1. amorphous InGaZnO4 of low density (4.75 g/cm³), Zn atom (bonded to 4 O at 1.89 to 2.06 Å), defect-free, quenched sample 5: r²SCAN with semicore states (remark: such values missed their lab check; a learned potential made the glass) ⁶⁷Zn NQCC (C_Q) 26.5 MHz